DFT results

- KScTe2O8 [C2/c]: r2SCAN absolute value of eQV_zz/h at the scandium nucleus 9.92 MHz, highest NQR transition frequency for Sc 2.12 MHz, tellurium electric field gradient (V<sub>zz</sub>) -12.0 ×10²¹ V/m², tellurium electric field gradient (EFG) asymmetry parameter 0.99
- BaPdPtIn<sub>5</sub> [Imm2, orthorhombic]: r2SCAN absolute value of eQV_zz/h at the palladium nucleus 17.0 MHz, highest NQR transition frequency for Pd 4.96 MHz
- SrMgNiGe<sub>2</sub> [I-4m2, tetragonal]: r2SCAN absolute value of eQV_zz/h at the magnesium nucleus 0.946 MHz, highest NQR transition frequency for Mg 0.284 MHz, nickel electric field gradient (V<sub>zz</sub>) 1.69 ×10²¹ V/m², nickel electric field gradient (EFG) asymmetry parameter 0.00, absolute value of eQV_zz/h at the nickel nucleus 6.63 MHz, highest NQR transition frequency for Ni 3.31 MHz
- K3(B12H12)Cl [R-3m]: r2SCAN absolute value of eQV_zz/h at the chlorine nucleus 1.39 MHz, highest NQR transition frequency for Cl 0.694 MHz
- ZnCrSnS<sub>4</sub> [Imma, orthorhombic]: r2SCAN absolute value of eQV_zz/h at the chromium nucleus 2.32 MHz, highest NQR transition frequency for Cr 1.34 MHz, tin electric field gradient (V<sub>zz</sub>) -1.74 ×10²¹ V/m², tin electric field gradient (EFG) asymmetry parameter 0.34
- Ti2NiPd9 [P4/mmm]: r2SCAN absolute value of eQV_zz/h at the nickel nucleus 9.26 MHz, highest NQR transition frequency for Ni 5.07 MHz
- Rb<sub>2</sub>Pd(IO<sub>3</sub>)<sub>6</sub> [R-3, rhombohedral]: r2SCAN absolute value of eQV_zz/h at the iodine nucleus 913 MHz, highest NQR transition frequency for I 269 MHz
- Ta4AlB [P4/mcc]: r2SCAN absolute value of eQV_zz/h at the aluminum nucleus 2.94 MHz, highest NQR transition frequency for Al 0.883 MHz, boron electric field gradient (V<sub>zz</sub>) 1.13 ×10²¹ V/m², boron electric field gradient (EFG) asymmetry parameter 0.00, absolute value of eQV_zz/h at the boron nucleus 1.11 MHz, highest NQR transition frequency for B 0.554 MHz
- ScNi3CuB [P6/mmm]: r2SCAN absolute value of eQV_zz/h at the copper nucleus 23.1 MHz, highest NQR transition frequency for Cu 11.6 MHz, boron electric field gradient (V<sub>zz</sub>) -0.59 ×10²¹ V/m², boron electric field gradient (EFG) asymmetry parameter 0.00, absolute value of eQV_zz/h at the boron nucleus 0.583 MHz, highest NQR transition frequency for B 0.292 MHz
- Tl<sub>4</sub>BiSc<sub>3</sub>Te<sub>8</sub> [R-3m, rhombohedral]: r²SCAN+rVV10 absolute value of eQV_zz/h at the scandium nucleus 1.88 MHz, highest NQR transition frequency for Sc 0.383 MHz
- LaBSe<sub>3</sub> [Pna2<sub>1</sub>, orthorhombic]: r2SCAN absolute value of eQV_zz/h at the boron nucleus 2.31 MHz, highest NQR transition frequency for B 1.16 MHz
- CsTiSe<sub>2</sub>S [P-1, triclinic]: r²SCAN+rVV10 absolute value of eQV_zz/h at the titanium nucleus 11.4 MHz, highest NQR transition frequency for Ti 2.18 MHz, sulfur electric field gradient (V<sub>zz</sub>) 1.54 ×10²¹ V/m², sulfur electric field gradient (EFG) asymmetry parameter 0.80, absolute value of eQV_zz/h at the sulfur nucleus 2.58 MHz, highest NQR transition frequency for S 1.42 MHz